- TaNbC in P3m1, no. 156: PET-OMat-S (machine-learned potential) bulk modulus B 220 GPa
- CoNi2Cu in Pmm2, no. 25: MACE-MPA-0 (machine-learned potential) bulk modulus B 183 GPa